Crystal	Symmetry	Theory	Remark	Energy of mixing from Co and Ru in the Fm-3m structure [meV/atom]
tetragonal Co1 Ru1	P4/mmm	AM05	doubtful: it includes the strain energy of another functional's geometry	75.56